MS1 run on SrGe2Br5Cl (Cm) finished: hole conductivity effective mass (directional harmonic mean) = 1.768 m0
rMS-RPBEl run on sodium potassium selenide NaKSe (P4/nmm) finished: hole conductivity effective mass (directional harmonic mean) = 1.814 m0
MS1 run on barium tin sulfide BaSnS3 (R-3c) finished: hole conductivity effective mass (directional harmonic mean) = 0.806 m0
optB88-vdW run on Sn3Zn2SeSTe3 (Cm) finished: hole conductivity effective mass (directional harmonic mean) = 0.442 m0